Calculated properties

* tetragonal CoPdZn2N (space group P4/mmm, tetragonal): MACE-MPA-0 (machine-learned potential) lowest zone-center optical phonon frequency (negative if imaginary) -36.21 cm-1
* MgCdPt2O6 (space group R3): MACE-MPA-0+D3(BJ) (machine-learned potential) lowest zone-center optical phonon frequency (negative if imaginary) 100.4 cm-1
* ZnBiAsSe (space group R3m): DFT-PBEsol lowest zone-center optical phonon frequency (negative if imaginary) 27.88 cm-1
* orthorhombic In2Al2NP3 (space group Pmm2, orthorhombic), uniaxially strained by -3% along [010]: hybrid DFT (HSE06) lowest zone-center optical phonon frequency (negative if imaginary) 67.39 cm-1
* SrAg2S2 (space group P-3m1): hybrid DFT (HSE06) lowest zone-center optical phonon frequency (negative if imaginary) 65.39 cm-1
* hexagonal MoAlB4 (space group P6/mmm, hexagonal): DFT-PBEsol lowest zone-center optical phonon frequency (negative if imaginary) 143.5 cm-1
* monoclinic GaSCl (space group P2_1/m, monoclinic): r2SCAN+D3(BJ) lowest zone-center optical phonon frequency (negative if imaginary) 71.45 cm-1
* rhombohedral Hg2Zn3S2Se3 (space group R3m, rhombohedral): DFT-PBEsol lowest zone-center optical phonon frequency (negative if imaginary) 21.06 cm-1
* monoclinic Sr2AlGeP (space group P2_1/m, monoclinic): PET-OMAD-S (machine-learned potential) lowest zone-center optical phonon frequency (negative if imaginary) 41.18 cm-1, directionally averaged lattice thermal conductivity κL at room temperature 1.324 W/m-K, average lattice thermal conductivity of the isotopically pure crystal at room temperature 1.330 W/m-K
* cubic Ba2TlTaO6 (space group Fm-3m, cubic), uniaxial ε_[001] = +1.6%, ε⊥ = 0: DFT (r2SCAN) lowest zone-center optical phonon frequency (negative if imaginary) -90.69 cm-1
* Mg3CdS4 (space group Cmmm): DFT (r2SCAN) lowest zone-center optical phonon frequency (negative if imaginary) 91.12 cm-1, directionally averaged lattice thermal conductivity κL at room temperature 4.648 W/m-K, average lattice thermal conductivity of the isotopically pure crystal at room temperature 4.707 W/m-K
* trigonal Ga2TeS (space group P-3m1, trigonal), [1-100], [0001] shear strain component = +4.5%: PET-OMat-S+D3(BJ) (machine-learned potential) lowest zone-center optical phonon frequency (negative if imaginary) 15.87 cm-1
* tetragonal Ti4TaC4 (space group I4/m, tetragonal): GFN1-xTB (tight binding) lowest zone-center optical phonon frequency (negative if imaginary) 127.1 cm-1
* rhombohedral InNiF6 (space group R-3, rhombohedral), uniaxially strained by +3% along [0001]: DFT (r2SCAN) lowest zone-center optical phonon frequency (negative if imaginary) 135.4 cm-1
* GaAlN2 (space group Pmmn), +4.5% shear strain between [010] and [001]: DFT-PBEsol lowest zone-center optical phonon frequency (negative if imaginary) 151.9 cm-1, directionally averaged lattice thermal conductivity κL at room temperature 14.87 W/m-K, average lattice thermal conductivity of the isotopically pure crystal at room temperature 14.95 W/m-K
* orthorhombic W2SiGe (space group Pmmm, orthorhombic): hybrid DFT (HSE06) lowest zone-center optical phonon frequency (negative if imaginary) -123.6 cm-1
* tetragonal Sc2O (space group P4/nmm, tetragonal): hybrid DFT (HSE06) lowest zone-center optical phonon frequency (negative if imaginary) 175.3 cm-1
* monoclinic InAlTe3 (space group Cc, monoclinic): DFT-PBEsol lowest zone-center optical phonon frequency (negative if imaginary) 34.69 cm-1
* orthorhombic Ga2AlAs3 (space group C222, orthorhombic): DFT (r2SCAN) lowest zone-center optical phonon frequency (negative if imaginary) 79.84 cm-1, directionally averaged lattice thermal conductivity κL at room temperature 31.58 W/m-K, average lattice thermal conductivity of the isotopically pure crystal at room temperature 32.07 W/m-K
* cubic VNi5 (space group F-43m, cubic): DFT (r2SCAN) lowest zone-center optical phonon frequency (negative if imaginary) 55.24 cm-1
* YAgO (space group P4/nmm), on the lattice of LaAgO: SevenNet-l3i5 (machine-learned potential) lowest zone-center optical phonon frequency (negative if imaginary) -26.27 cm-1
* monoclinic VMo2 (space group C2/m, monoclinic): DFT-PBEsol lowest zone-center optical phonon frequency (negative if imaginary) 188.4 cm-1
* tetragonal Ba4Bi2O (space group I4mm, tetragonal): DFT (r2SCAN) lowest zone-center optical phonon frequency (negative if imaginary) 44.45 cm-1, directionally averaged lattice thermal conductivity κL at room temperature 1.250 W/m-K, κL (⊥ c, 300 K) 1.504 W/m-K, c-axis lattice thermal conductivity at room temperature 0.742 W/m-K, average lattice thermal conductivity of the isotopically pure crystal at room temperature 1.251 W/m-K
* rock-salt ZnO (space group Fm-3m), +5.4% shear strain between [110] and [001]: DFT-PBEsol lowest zone-center optical phonon frequency (negative if imaginary) 228.5 cm-1